Calculated properties

When SiCl2CH3 adsorbed on Si-terminated PtSi(011) (axes b < a < c) is calculated with rev-vdW-DF2, the net Bader charge on the adsorbate is -0.02 e, the work function change on adsorption (one adsorbate per 1.58 nm²) is 0.02 eV and the highest harmonic wavenumber of the adsorbate is 3029 cm-1.

We ran rev-vdW-DF2 on COH adsorbed on Si-terminated CoSi2(111) and found that its net Bader charge on the adsorbate is -0.68 e, its work function change on adsorption (one adsorbate per 1.12 nm²) is -0.40 eV and its highest harmonic wavenumber of the adsorbate is 3447 cm-1.

We ran r2SCAN+rVV10 on clean RuO$_2$(110) with adsorbed HfCl$_4$ (molecularly adsorbed at 0.85 per nm²) (remark: partly dissociated, with a bond stretched by over 18%; the slab's magnetism is unchecked; the slab's magnetism is probably much exaggerated) and found that its net Bader charge on the adsorbate is 0.20 e, its work function change on adsorption is 1.23 eV and its magnitude of the adsorbate's Hirshfeld spin moment is 0.07 μB.

We ran rev-vdW-DF2 on OH on O-precovered Rh(111) (6.0 O/nm²) (supercell area of 1.01 nm²) and found that its net Bader charge on the adsorbate is -0.37 e, its work function change on adsorption is -0.15 eV and its highest harmonic wavenumber of the adsorbate is 3552 cm-1.